According to r²SCAN+U+rVV10, rubidium vanadium chloride (RbVCl3) [P63/mmc, hexagonal] has a V NQCC (absolute value) of 0.353 MHz, a highest nuclear quadrupole resonance frequency of vanadium of 0.076 MHz, a principal component of the electric field gradient at the chlorine site of -5.84 ×10²¹ V/m², an EFG asymmetry parameter η at the Cl site of 0.42, a Cl NQCC (absolute value) of 11.5 MHz and a highest nuclear quadrupole resonance frequency of chlorine of 5.94 MHz.
At the r²SCAN+U level, Tl2Fe(SO4)2·6H2O [P21/c, monoclinic] shows a S NQCC (absolute value) of 1.30 MHz and a highest nuclear quadrupole resonance frequency of sulfur of 0.685 MHz.
According to r²SCAN, intermetallic SrHfRh [P4/nmm, tetragonal] has a Hf NQCC (absolute value) of 1373 MHz, a highest nuclear quadrupole resonance frequency of hafnium of 294 MHz, a principal component of the electric field gradient at the rhodium site of -5.51 ×10²¹ V/m² and an EFG asymmetry parameter η at the Rh site of 0.00.
According to r²SCAN, intermetallic Ca2Pd5InAl2 [P4/mbm, tetragonal] has an In NQCC (absolute value) of 82.0 MHz, a highest nuclear quadrupole resonance frequency of indium of 13.7 MHz, a principal component of the electric field gradient at the aluminum site of -0.98 ×10²¹ V/m², an EFG asymmetry parameter η at the Al site of 0.25, an Al NQCC (absolute value) of 3.47 MHz and a highest nuclear quadrupole resonance frequency of aluminum of 1.03 MHz.
According to r²SCAN, Li12Na2KRbSi4O16 [I4/m, tetragonal] has a K NQCC (absolute value) of 3.79 MHz, a highest nuclear quadrupole resonance frequency of potassium of 1.89 MHz, a principal component of the electric field gradient at the sodium site of -0.35 ×10²¹ V/m², an EFG asymmetry parameter η at the Na site of 0.00, a Na NQCC (absolute value) of 0.892 MHz and a highest nuclear quadrupole resonance frequency of sodium of 0.446 MHz.
At the r²SCAN+U+rVV10 level, potassium strontium copper bromide (KSrCuBr5) [C2/c, monoclinic] shows a Sr NQCC (absolute value) of 34.4 MHz, a highest nuclear quadrupole resonance frequency of strontium of 5.63 MHz, a principal component of the electric field gradient at the copper site of -15.6 ×10²¹ V/m², an EFG asymmetry parameter η at the Cu site of 0.02, a Cu NQCC (absolute value) of 83.0 MHz and a highest nuclear quadrupole resonance frequency of copper of 41.5 MHz.
At the r²SCAN+rVV10 level, cesium mercury bromide (CsHgBr2) [I-42m, tetragonal] shows a Br NQCC (absolute value) of 204 MHz and a highest nuclear quadrupole resonance frequency of bromine of 102 MHz.
According to r²SCAN, gold aluminum germanide (Au8Al2Ge) [C2/m, monoclinic] has a Ge NQCC (absolute value) of 35.0 MHz and a highest nuclear quadrupole resonance frequency of germanium of 5.81 MHz.
At the r²SCAN level, LaSbF8 [P21/m, monoclinic] shows a Sb NQCC (absolute value) of 78.7 MHz and a highest nuclear quadrupole resonance frequency of antimony of 23.2 MHz.
According to r²SCAN, Ba2CaO2F2 [I4/mmm] has a Ca NQCC (absolute value) of 8.44 MHz, a highest nuclear quadrupole resonance frequency of calcium of 1.81 MHz, a principal component of the electric field gradient at the oxygen site of -4.43 ×10²¹ V/m², an EFG asymmetry parameter η at the O site of 0.10, an O NQCC (absolute value) of 2.74 MHz and a highest nuclear quadrupole resonance frequency of oxygen of 0.821 MHz.
At the r²SCAN level, bismuth iridium sulfide (BiIrS) [Pca21, orthorhombic] shows a S NQCC (absolute value) of 1.41 MHz and a highest nuclear quadrupole resonance frequency of sulfur of 0.745 MHz.
At the r²SCAN+rVV10 level, C16H28O2S2Si4 [P-1] shows a S NQCC (absolute value) of 27.1 MHz and a highest nuclear quadrupole resonance frequency of sulfur of 13.8 MHz.
According to r²SCAN+rVV10, C8H16Cl2CuHg2N8 [P-1, triclinic] has a Cl NQCC (absolute value) of 10.8 MHz and a highest nuclear quadrupole resonance frequency of chlorine of 5.61 MHz.
According to r²SCAN, intermetallic CaNi2In2 [C2/m, monoclinic] has a Ni NQCC (absolute value) of 5.48 MHz, a highest nuclear quadrupole resonance frequency of nickel of 2.77 MHz, a principal component of the electric field gradient at the indium site of -13.8 ×10²¹ V/m², an EFG asymmetry parameter η at the In site of 0.06, an In NQCC (absolute value) of 258 MHz and a highest nuclear quadrupole resonance frequency of indium of 42.9 MHz.
At the r²SCAN level, ZnCu2SiTe2Se2 [C2, monoclinic] shows a Zn NQCC (absolute value) of 5.52 MHz, a highest nuclear quadrupole resonance frequency of zinc of 1.66 MHz, a principal component of the electric field gradient at the silicon site of 0.37 ×10²¹ V/m², an EFG asymmetry parameter η at the Si site of 0.89, a principal component of the electric field gradient at the tellurium site of 41.2 ×10²¹ V/m² and an EFG asymmetry parameter η at the Te site of 0.42.
According to r²SCAN, Sc4GeN2S [P-6m2, hexagonal] has a N NQCC (absolute value) of 0.071 MHz, a highest nuclear quadrupole resonance frequency of nitrogen of 0.053 MHz, a principal component of the electric field gradient at the sulfur site of 3.54 ×10²¹ V/m², an EFG asymmetry parameter η at the S site of 0.00, a S NQCC (absolute value) of 5.95 MHz and a highest nuclear quadrupole resonance frequency of sulfur of 2.97 MHz.
At the r²SCAN level, intermetallic MgZr2Al3 [R-3m, rhombohedral] shows a Zr NQCC (absolute value) of 5.47 MHz, a highest nuclear quadrupole resonance frequency of zirconium of 1.64 MHz, a principal component of the electric field gradient at the aluminum site of 0.80 ×10²¹ V/m², an EFG asymmetry parameter η at the Al site of 0.93, an Al NQCC (absolute value) of 2.83 MHz and a highest nuclear quadrupole resonance frequency of aluminum of 0.757 MHz.
According to r²SCAN, strontium magnesium copper arsenide (Sr2MgCu3As4) [P-4m2, tetragonal] has a Mg NQCC (absolute value) of 0.464 MHz and a highest nuclear quadrupole resonance frequency of magnesium of 0.139 MHz.
According to r²SCAN, GaBiTeO6 [P312, trigonal] has a Ga NQCC (absolute value) of 8.88 MHz, a highest nuclear quadrupole resonance frequency of gallium of 4.44 MHz, a principal component of the electric field gradient at the tellurium site of 2.91 ×10²¹ V/m², an EFG asymmetry parameter η at the Te site of 0.00, a principal component of the electric field gradient at the oxygen site of 9.94 ×10²¹ V/m² and an EFG asymmetry parameter η at the O site of 0.95.
At the r²SCAN level, intermetallic PdCuSn4 [I4/mcm, tetragonal] shows a Cu NQCC (absolute value) of 9.46 MHz, a highest nuclear quadrupole resonance frequency of copper of 4.73 MHz, a principal component of the electric field gradient at the tin site of -2.68 ×10²¹ V/m² and an EFG asymmetry parameter η at the Sn site of 0.93.
At the r²SCAN level, CaGeF [R-3m] shows a Ge NQCC (absolute value) of 29.5 MHz, a highest nuclear quadrupole resonance frequency of germanium of 4.92 MHz, a principal component of the electric field gradient at the fluorine site of -0.81 ×10²¹ V/m² and an EFG asymmetry parameter η at the F site of 0.00.
At the r²SCAN level, CaBiGaB2O7 [Cmm2] shows a Bi NQCC (absolute value) of 111 MHz, a highest nuclear quadrupole resonance frequency of bismuth of 17.0 MHz, a principal component of the electric field gradient at the gallium site of 5.08 ×10²¹ V/m², an EFG asymmetry parameter η at the Ga site of 0.24, a Ga NQCC (absolute value) of 21.0 MHz and a highest nuclear quadrupole resonance frequency of gallium of 10.6 MHz.
According to r²SCAN+U, rubidium potassium plutonium chloride (Rb2KPuCl6) [P21/c, monoclinic] has a K NQCC (absolute value) of 0.638 MHz and a highest nuclear quadrupole resonance frequency of potassium of 0.348 MHz.
At the r²SCAN level, LaSc2Cu2Ga2 [R-3m] shows a Sc NQCC (absolute value) of 11.0 MHz, a highest nuclear quadrupole resonance frequency of scandium of 2.37 MHz, a principal component of the electric field gradient at the copper site of 3.88 ×10²¹ V/m², an EFG asymmetry parameter η at the Cu site of 0.00, a Cu NQCC (absolute value) of 20.6 MHz and a highest nuclear quadrupole resonance frequency of copper of 10.3 MHz.